First-principles data

1. the reaction CH3CH2I* → CH2CH2I* + H* on Ru(0001) precovered with 1.3 hfac per nm², 1.59 nm² cell, hfac: hexafluoroacetylacetonate: rev-vdW-DF2 (remark: this method missed its lab check on clean surfaces' barriers; a reactant or product has no intact minimum; further bonds break past the saddle) activation barrier from the adsorbed reactant 0.23 eV
2. the reaction Si3H8* → SiH3SiHSiH3* + H* on Ni/Si-terminated NiSi(111) precovered with 1.9 (EtCp) per nm², 1.54 nm² cell: RPBE//rev-vdW-DF2 (remark: the reactant is unbound in this method, so this means little) activation barrier from the adsorbed reactant 0.09 eV
3. the reaction SiFN(CH3)2* → SiN(CH3)2* + F* on Co/Si-terminated CoSi2(110): rev-vdW-DF2 (remark: this method missed its lab check; the surface itself rearranges) activation barrier from the adsorbed reactant 0.76 eV
4. conversion of adsorbed 1,3-cyclohexadiene into cyclo[CH2CHCHCHCHCH]* and H* on Mo(110) precovered with 5.3 Br/nm², 1.12 nm² cell, chd: 1,3-cyclohexadiene: r2SCAN+rVV10//rev-vdW-DF2 (remark: the same calculation in rev-vdW-DF2 missed its lab check on clean surfaces' barriers; the layer rearranges into a higher form than its reference, and a lower one may exist) activation barrier from the adsorbed reactant 0.25 eV, energy of the transition state less that on the clean surface, both relative to the gas 1.35 eV